[r2SCAN] CdAlSbSe [R3m, No. 160], (11-20)-oriented surface, thickness t = 6.5 Å: surface energy = 0.50 J/m2
[r2SCAN] Fe2CoNi3 [Cmmm, No. 65], (100)-oriented surface, thickness t = 5.2 Å: surface energy = 2.59 J/m2
[r2SCAN] Y5PtAu4 [P4/mmm], (101) surface, 6.9 Å film: surface energy = 1.25 J/m2
[r2SCAN] Zr2TiVN4 [R3m], (11-20) surface, 7.7 Å film: surface energy = 2.51 J/m2
[PET-OMat-S (machine-learned potential)] Fe2Co3Ga [P-3m1, No. 164], (10-10)-oriented surface, thickness t = 3.4 Å: surface energy = 2.30 J/m2
[HSE06] Cd3ZnS3Se [Cm], (010) surface, 8.1 Å film: surface energy = 0.31 J/m2
[HSE06] LaIrRhAs2 [P4/nmm, No. 129], (100)-oriented surface, thickness t = 4.3 Å (remark: doubtful: it includes the strain energy of another functional's geometry): surface energy = 0.99 J/m2
[LDA] orthorhombic cobalt diselenide, (010)-oriented surface, thickness t = 14.3 Å (remark: doubtful: it includes the strain energy of another functional's geometry): surface energy = 0.69 J/m2
[HSE12s] Co2AgCu [R3m], (11-20) surface, 7.8 Å film (remark: doubtful: it includes the strain energy of another functional's geometry): surface energy = 0.74 J/m2
[r2SCAN+SOC] Ti2Rh3Cu [P-3m1, No. 164], (10-10)-oriented surface, thickness t = 7.4 Å (remark: doubtful: it includes the strain energy of another functional's geometry): surface energy = 2.42 J/m2
[HSE12s] Mo3N2 [R-3m, No. 166], (10-11)-oriented surface, thickness t = 9.8 Å (remark: doubtful: it includes the strain energy of another functional's geometry): surface energy = 2.86 J/m2
[HSE06] MgCu5 [C2/m, No. 12], (100)-oriented surface, thickness t = 7.8 Å (remark: doubtful: it includes the strain energy of another functional's geometry): surface energy = 1.52 J/m2
[HSE06] SrAu2Sn2 [P21/m], (100) surface, 9.5 Å film (remark: doubtful: it includes the strain energy of another functional's geometry): surface energy = 0.64 J/m2
[HSE06] tantalum monoarsenide [P6_3/mmc, No. 194], (10-10)-oriented surface, thickness t = 11.6 Å (remark: doubtful: it includes the strain energy of another functional's geometry): surface energy = 1.72 J/m2
[r2SCAN] CoPt3 [R-3m, No. 166], (11-20)-oriented surface, thickness t = 4.1 Å: surface energy = 2.14 J/m2
[HSE06] IrGe [Pnma, No. 62], (100)-oriented surface, thickness t = 11.1 Å (remark: doubtful: it includes the strain energy of another functional's geometry): surface energy = 2.32 J/m2